Computed values

Calculations on monoclinic Ge4Bi3SbSe10 in Pm with PBEsol yield a ΔHf of -0.24 eV atom⁻¹. With MACE-MPA-0+D3(BJ) (machine-learned potential), we obtain for a 2D slab of trigonal BiSbI6 in P312 (layer number N = 1) a ΔHf of -0.70 eV atom⁻¹. With r²SCAN, we obtain for rhombohedral Au2InSnBi2 in R3m (remark: doubtful: it includes the strain energy of another functional's geometry) a ΔHf of -0.04 eV atom⁻¹. Calculations on trigonal Sn3S5Se in P3m1 with LDA (remark: doubtful: it includes the strain energy of another functional's geometry) yield a ΔHf of -0.48 eV atom⁻¹. Calculations on monoclinic Ga2Al2NAsP2 in Cm with LDA (remark: doubtful: it includes the strain energy of another functional's geometry) yield a ΔHf of -0.54 eV atom⁻¹. Calculations on ferroelectric orthorhombic HfO2 with PBE (remark: doubtful: it includes the strain energy of another functional's geometry) yield a ΔHf of -3.53 eV atom⁻¹. Experiment gives HfO2 (phase not stated) a formation enthalpy of -3.84 eV/atom (298 K). Calculations on ZrN in P63/mmc with WC (remark: doubtful: it includes the strain energy of another functional's geometry) yield a ΔHf of -1.90 eV atom⁻¹. When ZrN (Fm-3m) is measured, the formation enthalpy is -365.3 kJ/mol, or -1.8928 eV/atom (298.15 K). Calculations on a 2D slab of Hf3SeS5 with PBE (remark: doubtful: it includes the strain energy of another functional's geometry) yield a ΔHf of -1.54 eV atom⁻¹.